{"compound": "Y₂IrPt₃Al₄", "space_group": "P4̄m2", "system": "neutral V_Al (site 2 of 3), 40-atom cell, from the pure elements", "method": "HSE06", "remark": "doubtful: it includes the strain energy of another functional's geometry", "E_f [eV]": 2.46}
{"compound": "Mo₂PtAl₉", "space_group": "R3", "system": "neutral V_Mo (next to 12 Al), 48-atom cell, from the pure elements", "method": "PBEsol", "E_f [eV]": 3.26}
{"compound": "Ba4Mg3Ag", "space_group": "P4/mmm", "system": "(110) surface, 8.9 Å film", "method": "HSE06", "theoretical electronic band gap [eV]": 0.00}
{"compound": "K₄H₃F(100) surface", "space_group": "I4/mmm", "system": "11.0 Å film", "method": "HSE06", "z_max − z_min of the slab's atomic positions [Å]": 8.463, "smallest interatomic separation [Å]": 2.678}
{"compound": "Cd3Zn2S2Se3", "space_group": "R3m", "system": "(11-20) surface, 4.1 Å film", "method": "HSEsol", "theoretical direct band gap [eV]": 3.084}
{"compound": "NiCu₂In", "space_group": "P4/mmm", "system": "neutral Ni_Cu, 32-atom cell, from the pure elements", "method": "r2SCAN", "E_f [eV]": -0.11}
{"compound": "Cu2O", "space_group": "Pn-3m", "system": "Bi substituting for Cu, 1 in 16", "method": "r2SCANh", "remark": "doubtful: the moment doesn't fit the electron count, so bands are partly filled on this k-mesh", "theoretical largest spacing between adjacent energy levels near the Fermi level [eV]": 0.228, "theoretical highest occupied to lowest unoccupied eigenvalue gap [eV]": 0.000, "total spin magnetic moment of the cell [μ_B]": 1.5, "max. atomic spin moment ms [μ_B]": 0.387, "experimental value": "undoped Cu2O (Pn-3m): band gap 2.17 eV"}
{"compound": "Rb₂ZnGe", "space_group": "Cmcm", "system": "neutral V_Ge, 32-atom cell", "method": "PBEsol", "remark": "doubtful: the moment doesn't fit the electron count, so bands are partly filled on this k-mesh", "total spin magnetic moment of the cell [μ_B]": 0.502, "max. atomic spin moment ms [μ_B]": 0.018}
{"compound": "Ti2MoSi2", "space_group": "P4/mbm", "method": "r2SCAN", "DOS near EF (about ±0.4 eV) [states/eV per atom]": 0.460}
{"compound": "ScGa₃Al₂N₆", "space_group": "P2", "method": "MACE-MPA-0 (machine-learned potential)", "V/N [Å3/atom]": 11.8}
{"compound": "Y₂Ir₄RhB₄", "space_group": "Fmmm", "system": "neutral V_Y, 33-atom cell, from the pure elements", "method": "HSE06", "remark": "doubtful: it includes the strain energy of another functional's geometry", "E_f [eV]": 3.37}
{"compound": "La2Ir4CuP3", "space_group": "P-4m2", "method": "HSE06", "DOS near EF (about ±0.4 eV) [states/eV per atom]": 0.246}
{"compound": "Sr₂Pd₃Ge", "space_group": "R3̄m", "system": "neutral V_Ge, 24-atom cell", "method": "r2SCAN", "DOS near EF (about ±0.4 eV) [states/eV per atom]": 0.381}
{"compound": "Bi₆Cu₂SiGeSe₁₄", "space_group": "P3", "method": "r2SCAN", "ρ_calc [g/cm³]": 6.730, "⟨dNN⟩ [Å]": 2.464, "a [Å]": 10.91, "length of lattice vector c [Å]": 6.190, "average distance between Si and its 4 nearest neighbours [Å]": 2.287, "average distance between Ge and its 4 nearest neighbours [Å]": 2.367}
{"compound": "Cu₄CrFeSi₂Se₈", "space_group": "Amm2", "method": "PBEsol", "DOS near EF (about ±0.4 eV) [states/eV per atom]": 0.347, "DOS spin polarization near EF [%]": 10.51, "max. atomic spin moment ms [μ_B]": 3.488, "excess enthalpy over a mechanical mixture of I4̄2m Cu₂FeSiSe₄ and I4̄2m Cu₂CrSiSe₄ [meV atom⁻¹]": 1.118}
{"compound": "Ti2FePt", "space_group": "P4/mmm", "system": "Zr substituting for Ti, 1 in 16", "method": "PBEsol", "DOS near EF (about ±0.4 eV) [states/eV per atom]": 0.901}
{"compound": "Sn₂PtS₆", "space_group": "C2/m", "system": "2D sheet, 1 layer", "method": "HSE12", "theoretical electronic band gap [eV]": 2.77}
{"compound": "NpS₂", "space_group": "P4/nmm", "system": "P_S (8-fold site), 1 in 16", "method": "PBEsol", "substitution energy E_sub [eV]": -0.21}
{"compound": "LiScAs₂O₇", "space_group": "C2", "system": "neutral V_O (site 2 of 4), 33-atom cell, from the pure elements", "method": "MACE-MPA-0 (machine-learned potential)", "E_f [eV]": 2.29}
{"compound": "Pd₃PtGe₂", "space_group": "C2/c", "method": "r2SCAN", "V/N [Å3/atom]": 15.7}
{"compound": "Ag₂GeSTe₂(100) surface", "space_group": "Cmc2₁", "system": "6.5 Å film", "method": "LDA", "remark": "doubtful: it includes the strain energy of another functional's geometry", "surface energy [J m-2]": 0.27}
{"compound": "Ca₂MnI₆", "space_group": "R3̄", "system": "2D sheet, 1 layer", "method": "BEEF-vdW", "valence band maximum below the vacuum level [eV]": 6.33}
{"compound": "gamma-trisilicon tetranitride", "method": "r2SCAN", "a [Å]": 7.731, "experimental value": "a = 7.738 Å (spinel-type high-pressure modification)"}
{"compound": "Cu₂ZnGa₂Se₅", "space_group": "Cm", "method": "r2SCAN", "V/N [Å3/atom]": 22.0}